DFT results

clean Ru(0001) surface, S atom (bonded to H and C, and to 2 Ru of the surface) of intact adsorbed PhSH, coverage 0.99 per nm² | r²SCAN ΔSCF on r²SCAN+rVV10 geometries (remark: its lab check passed, but had no case like this; at best metastable, as a reacted form is lower) | EB(S 2p3/2) (EF = 0, calibrated to one experimental line): 164.17 eV
gaseous InCl(NMe2), name: chloro(dimethylamido)indium | binary-encounter-Bethe (BEB) theory on Hartree-Fock orbitals with an ωB97M-V threshold (remark: not checked against measurements) | Maxwellian EII rate coefficient at kT_e = 2 eV: 6.4e-16 m³/s | Maxwellian EII rate coefficient at kT_e = 3 eV: 4.3e-15 m³/s | Maxwellian EII rate coefficient at kT_e = 5 eV: 2.4e-14 m³/s | Maxwellian EII rate coefficient at kT_e = 10 eV: 1.1e-13 m³/s
gas-phase dissociation 4-CF3C6H4NH2⁺ → C6H6N (SMILES Nc1cc[c]cc1) + CF3⁺, parent molecule: 4-(trifluoromethyl)aniline | ωB97M-V//ωB97X-D3(BJ) (remark: not checked against measurements) | ΔE_diss(0 K): 5.82 eV
Ge-doped rutile TiO₂ (4 Ge replacing Ti in 8 formula units), one quasi-random cell, stress-free, space group Cm, the ideal rutile cell's axes a ≤ b, single domain at 0 K and fixed strain | DFT-LDA (remark: the same calculation in r2SCAN+rVV10 missed its lab check; the cell is polar, so this may be a frozen ferroelectric's response; undoped rutile TiO2 comes out much too soft) | static relative permittivity εr (lowest principal value): 35.9 | second-largest eigenvalue of the total (electronic + ionic) dielectric tensor: 38.1 | largest principal component of the total (electronic + ionic) static dielectric tensor: 54.9
Si₃Ti₅ (#193), Sn_Si center, rich limits set by the pure elements or spontaneous vacancies, ignoring other compounds | DFT (r2SCAN) (remark: not checked against measurements) | Sn impurity formation energy in the Ti-rich limit, referenced to bulk Sn: -0.76 eV | Sn impurity formation energy in the Si-rich limit, referenced to bulk Sn: 1.42 eV
amorphous Ga2O3, Ga atom (bonded to 5 O; 2.54 Å from the defect) at interstitial H (charge -1; as a hydroxyl; nearest metals Ga at 2.4 Å, Ga at 2.4 Å, Ga at 2.5 Å, Ga at 2.8 Å and Ga at 3.2 Å) | LAK on r²SCAN geometries (remark: such values missed their lab check; a learned potential made the glass; metals trap two of the electrons, and in HSE06 such forms are almost never as stable as charge +1; includes a lasting rearrangement of the glass) | C_Q(⁷¹Ga): 14.3 MHz
AlN(10-10), with one OH on each top Al and one H on each top N, after adsorbing 8.6 HCl per nm², removal of one surface atom as NH3(g), 0.93 nm² cell | HSE06//r²SCAN+rVV10 (remark: not checked against measurements; a rebuilt layer, which a real surface needn't reach; an upper bound; the starting surface has a lower form) | minimum removal energy over the sites sampled, any ligands coming from the surface: 1.58 eV
fragmentation pathway [GeH₃]⁺ → GeH₂ + [H]⁺ (gas phase) | ωB97M-V//ωB97X-D3(BJ) (remark: not checked against measurements) | ΔE_diss(0 K): 7.91 eV
densified SiO₂ glass, one Cl2 molecule, at one cell's bottleneck, in a ring of 9 Si and 9 O atoms, centred 1.81 Å from the nearest atom of the undisturbed glass, closest contact Cl to O 2.54 Å | r²SCAN+rVV10 (remark: the glass is a bond-switching model; for the intact gas, which may also react with the glass) | jump length across the barrier: 2.2 Å | Δr_max of the glass atoms (initial to final state of the jump): 1.0 Å | diffusion barrier of that individual hop from its less stable site, with coarser settings: 0.42 eV | ETS − E(deeper site) for that single hop at coarser settings: 1.70 eV
SiCl₄ on bare (11-20)-oriented 4H-SiC, coverage 0.93 per nm², reacted: split into SiCl3 (on C and Si) and Cl (on Si), 1 Si-Cl bond opened | RPBE-D3//r²SCAN+rVV10 (remark: the same calculation in r2SCAN+rVV10 missed its lab check; other products may be lower) | reactive adsorption energy from the gas (negative if exothermic): -2.87 eV
substitutional In at a top-layer Si site of the Si-terminated Mo₃Si(110) surface | rev-vdW-DF2 | In height above the topmost atoms of the clean surface: 0.47 Å | In off-centering distance: 0.48 Å | closest indium–molybdenum contact distance: 2.85 Å | In Bader charge: -0.03 e | greatest distance moved by a host atom: 0.08 Å
CH₃C(CH₂)NH₂ adsorbate on the mixed molybdenum/nitrogen termination of beta-Mo₂N(001) | detailed balance with unit sticking on r²SCAN+rVV10//rev-vdW-DF2 (remark: the same calculation in rev-vdW-DF2 missed its lab check on binding energies) | common logarithm of the desorption rate coefficient k_des in s⁻¹ at 200 °C: -6.8 | common logarithm of the desorption rate coefficient k_des in s⁻¹ at 300 °C: -2.4 | common logarithm of the desorption rate coefficient k_des in s⁻¹ at 400 °C: 0.7
B substituting for Si at the metastable form of the coincidence interface of tetragonal MoSi2(110) with O-terminated α-quartz SiO2(0001), one solute atom per 1.59 nm², matched at 9:7 surface cells, rotated by 19°, SiO2 strained by 4.4% and 4% | DFT (PBEsol) (remark: the same calculation in r2SCAN missed its lab check; an idealized interface, with no sites tried inside the SiO2; the partner has distorted; the clean interface may be only metastable; a lower, rearranged form isn't counted; the conductor would break within itself first; the fracture surfaces are metastable; the bare oxygen-rich face may have a lower form) | Rice-Wang change in work of separation per solute atom, solute on the MoSi₂ fracture surface (negative if embrittling): -0.08 eV
H_i in a-In-Ga-Zn-O (In:Ga:Zn = 1:3:2), 168-atom sample no. 6 | DD-PBE0 + transition-state theory with r²SCAN prefactors (remark: a learned potential made the glass; the activation energy is too high, to judge by measurements) | activation energy of diffusion for the defect in the +1 charge state, 100–400 °C: 1.18 eV | lg(D0 / cm² s⁻¹), charge state +1, Arrhenius fit over 100–400 °C: -0.5
decomposition of surface-bound CF₃C(O)O to surface-bound CF₃CO and oxygen adatom on Rh(211) | harmonic transition-state theory on optB88-vdW//rev-vdW-DF2 (remark: the same calculation in rev-vdW-DF2 missed its lab check on barriers) | log10 of the forward rate constant in s⁻¹ at 200 °C: -0.7 | log10 of the forward rate constant in s⁻¹ at 300 °C: 1.6 | log10 of the forward rate constant in s⁻¹ at 400 °C: 3.2 | log10(k_rev/s⁻¹) at 300 °C, per site at unit coverages: 3.4
polar orthorhombic Hf₀.₅Zr₀.₅O₂ (space group 29) with cation-site Sc at 6.25% and compensating O vacancies on 1.56% of the O sublattice, (111) film at +1% biaxial strain, one quasi-random Hf15Zr15Sc2O63 cell, uniform polarization reversal with oxygen crossing the cation planes, through Pbcm | DFT (PBEsol) (remark: not checked against measurements) | energy barrier to polarisation reversal, ΔEb: 155.8 meV per formula unit | energy offset of the reversed-polarization state from the starting state, without dopant migration: -0.9 meV per formula unit | Ps along c (ΔP/2): 67.7 μC/cm²
amorphous Al₂O₃ surface with an OH density of 7.2 nm⁻², reaction O-H* + HfCp2Me2 → O-Hf(C5H5)Me2* + CpH (HfCp2Me2 = bis(cyclopentadienyl)dimethylhafnium), 1.11 nm² cell | r²SCAN+rVV10 (remark: this method missed its lab check on barriers; a lower path may exist; one patch of a glass that a learned potential made; the slab has a lower form) | ΔETS (vs. separated reactants): -0.19 eV
gaseous RuHCl⁺, quartet, cation of: chlorohydridoruthenium | ωB97X-D3(BJ) | ZPVE: 0.205 eV
amorphous TiO₂ surface with an OH density of 4.1 nm⁻², reaction [C4H9S]* + Ru(tmm)(CO)3 → [C4H9S]Ru(tmm)(CO)2* + CO (Ru(tmm)(CO)3 = tricarbonyl(trimethylenemethane)ruthenium) at a full inhibitor layer of butanethiol (bound by BuSH + OH* → C4H9S* + H2O; 2.7 per nm²), less one molecule per cell,, 1.46 nm² cell | rev-vdW-DF2//r²SCAN+rVV10 (remark: not checked against measurements; from a constrained structure, not a true saddle; one patch of a glass that a learned potential made) | ΔETS (vs. separated reactants): 0.42 eV | transition-state energy relative to the adsorbed state: 0.96 eV
tetragonal HfO₂ (P42/nmc) whose cation sites are 3.12% Al and 3.12% Sc and whose O sites are 1.56% vacant for charge compensation, stress-free, one quasi-random Hf30AlScO63 cell | DFT (PBEsol) (remark: not checked against measurements; the tetragonal cell is distorted, and is tetragonal only on average) | calculated band-gap energy (counting any defect levels): 4.26 eV
an N dangling bond (backed by three Ga) near the interface of Si3N4 on the polar faces of GaN, 0.9 Å into the GaN from interface 2, the N face, (000-1), of GaN against Si3N4, total charge 0, reaction: N-H + H′2 → N-H′ + HH′ | r²SCAN+rVV10 (remark: one path at one site in one model; not checked against measurements) | IS energy vs. isolated neutral passivated site + H₂(g): 0.01 eV | TS energy vs. isolated neutral passivated site + H₂(g): 2.15 eV | EFS relative to isolated neutral passivated site + H₂(g): 0.73 eV
CuAu-ordered GaAlAs2 (P-4m2), Cl on As's site, an ordered alloy | DD-RSH-CAM (remark: this charge state isn't settled) | dNN(Cl–Al) at q = +2: 2.43 Å | Cl dopant offset from the lattice site at q = +2: 0.24 Å | dNN(Cl–Al) at q = 0: 2.30 Å | Cl dopant offset from the lattice site at q = 0: 1.05 Å | dNN(Cl–Al) at q = -1: 2.29 Å | Cl dopant offset from the lattice site at q = -1: 1.13 Å
a-InGaZnO (In:Ga:Zn = 5:1:6), In atom (bonded to 5 O and 1 H; to 5 O without the defect; 1.90 Å from the defect) at interstitial H (charge -1; as H on metal; nearest metals In at 1.9 Å, In at 1.9 Å, In at 2.8 Å, Zn at 3.0 Å and Zn at 3.2 Å) | DFT (r2SCAN) (remark: not checked against measurements; a learned potential made the glass; usually not the lowest form at this charge; without the cell's charged background, about 0.2 eV higher per unit of positive charge; with the core hole its sign may differ) | initial-state In 1s binding energy relative to the average for indium in the defect-free film: -0.01 eV | initial-state chemical shift of the In 1s XPS binding energy from the same atom's defect-free value: -0.11 eV
step in which adsorbed CH₂CHCO and adsorbed O react to give adsorbed CHCHCO and adsorbed OH on Co(0001) | RPBE//rev-vdW-DF2 (remark: not checked against measurements) | ΔrE for separately adsorbed species: 0.18 eV
unsupported (001) nanosheet comprising 12 cationic layers of m-ZrO₂ (P21/c), bare | r²SCAN+rVV10 (remark: not checked against measurements) | mean effective coordination number CN_eff for cation plane 1 from the top surface and its counterpart from the bottom surface: 4.9 | mean effective coordination number CN_eff for cation plane 2 from the top surface and its counterpart from the bottom surface: 6.3 | mean effective coordination number CN_eff for cation plane 3 from the top surface and its counterpart from the bottom surface: 6.6 | mean effective coordination number CN_eff for cation plane 4 from the top surface and its counterpart from the bottom surface: 6.7 | mean effective coordination number CN_eff for cation plane 5 from the top surface and its counterpart from the bottom surface: 6.7 | mean effective coordination number CN_eff for cation plane 6 from the top surface and its counterpart from the bottom surface: 6.7
Si, Au_Si-Al_Si associate, net spin 1 μB at charge -1 and 0 μB at charge -2 | HISS (remark: from an extrapolated curve; such barriers missed their lab check, and real ones can be far lower) | classical barrier for hole capture at charge state -2 (configuration-coordinate diagram): 1.90 eV
beta-N₄Si₃, Oᵢ-Oᵢ associate, in its lowest form at each charge | hybrid DFT (HSE06) (remark: not checked against measurements) | ΔV_rel (q = -1, EF = EV): 11.7 Å³ | relaxation volume of the defect with charge -1, electron chemical potential at the CBM: 9.5 Å³
(001) silicon with HfO₂ over an interlayer of SiO₂, Si atom (bonded to 1 H at 1.49 Å, 2 O at 1.62 to 1.63 Å and 1 Si at 2.37 Å; bonded to the added H; 0.1 Å into the Si from the Si/SiO2 interface at the channel's upper face) at interstitial H (charge 0; spin moment 1 μB; 0.2 Å into the Si from the Si/SiO2 interface at the channel's upper face) in a stack | PBEsol ΔSCF on HSE06 geometries (remark: atoms' shifts narrowly missed their lab check; one small model of the interface; the mean of any spin-split line; the frozen core made Si's shifts 12% too large in test molecules) | defect-induced shift in the Si 2p binding energy of the same atom: -0.05 eV
gas-phase ion-pair formation e⁻ + PhEt → C8H9⁺ (SMILES C[CH]c1ccccc1) + H⁻ + e⁻, parent molecule: ethylbenzene | CCSD(T)//ωB97X-D3(BJ) (remark: not checked against measurements) | thermodynamic threshold (T = 0 K): 9.82 eV
a-InGaZnO₄ (low density, 4.75 g/cc), O atom (neighbours Ga at 1.86 Å (which has 4 O), Ga at 1.95 Å (4 O), In at 2.05 Å (5 O)), defect-free, quenched sample 1, 1 eV broadening, energy scale calibrated to ZnO's measured peak | LAK with a full core hole on r²SCAN geometries (remark: not checked against measurements; a learned potential made the glass) | O K-edge XANES peak height (absolute cross section, peak 1 of 2): 1.09 Mb | O K-edge XANES peak height (absolute cross section, 2nd of 2 peaks): 0.78 Mb
GaAs (F-43m) at a substitutional Te doping level of 3.4×10²⁰ cm⁻³ (As-site dopant fraction x = 1.56%), periodic array of neutral dopants, at the undoped r2SCAN lattice, no spin-orbit coupling | TASK on r²SCAN geometries (remark: the same calculation in HSE06 missed its lab check) | calculated ΔEg (undoped host, same electron density, jellium background): -0.006 eV
gas-phase dissociation AlCl3(SMe2) → AlCl2(SMe2) + Cl | B2GP-PLYP-D3(BJ)//ωB97X-D3(BJ) (remark: not checked against measurements) | BDE at 0 K: 5.23 eV